{"formula": "amorphous In-Ga-Zn oxide (In:Ga:Zn = 1:2:1)", "case": "Ga atom (bonded to 4 O; 2.65 Å from the defect) at interstitial H (charge -1; as H on metal; nearest metals Ga at 1.5 Å, Ga at 2.7 Å, In at 2.8 Å, Ga at 3.0 Å and Ga at 3.0 Å)", "xc": "HSE06 on r2SCAN geometries", "remark": "such values missed their lab check; a learned potential made the glass; usually not the lowest form at this charge; includes a lasting rearrangement of the glass; the sign means little, as η is near 1", "⁷¹Ga quadrupole coupling constant (C_Q) [MHz]": -14.9}
{"formula": "amorphous InGaZnO4 cooled from the melt at 270 K/ps", "case": "Ga atom (bonded to 4 O; 3.34 Å from the defect) at an O vacancy (charge +2; the missing O was bonded to 1 In, 1 Ga and 2 Zn; nearest metals In at 2.4 Å, Zn at 2.4 Å, Ga at 2.6 Å, Zn at 3.0 Å and Zn at 3.2 Å)", "xc": "DFT (r2SCAN)", "remark": "such values missed their lab check; a learned potential made the glass", "⁷¹Ga quadrupole coupling constant (C_Q) [MHz]": 26.8, "quadrupole asymmetry parameter η": 0.48}
{"formula": "amorphous In-Ga-Zn oxide (In:Ga:Zn = 2:2:1)", "case": "Ga atom (bonded to 4 O; 3.73 Å from the defect) at interstitial H (charge -1; as a hydroxyl; nearest metals Ga at 2.3 Å, In at 2.5 Å, In at 2.7 Å, In at 2.9 Å and Zn at 3.2 Å)", "xc": "LAK on r2SCAN geometries", "remark": "such values missed their lab check; a learned potential made the glass; metals trap two of the electrons, and in HSE06 such forms are almost never as stable as charge +1; the sign means little, as η is near 1", "⁷¹Ga quadrupole coupling constant (C_Q) [MHz]": 22.8}
{"formula": "amorphous Ga2O3 (a-Ga2O3)", "case": "Ga atom (bonded to 4 O; 3.84 Å from the defect) at an O vacancy holding one H (charge -1; as H on metal; the missing O was bonded to 3 Ga; nearest metals Ga at 1.8 Å, Ga at 1.9 Å, Ga at 2.4 Å, Ga at 3.3 Å and Ga at 3.6 Å)", "xc": "HSE06 on r2SCAN geometries", "remark": "such values missed their lab check; a learned potential made the glass; metals trap two of the electrons, and in HSE06 such forms are almost never as stable as charge +1", "⁷¹Ga quadrupole coupling constant (C_Q) [MHz]": 9.4}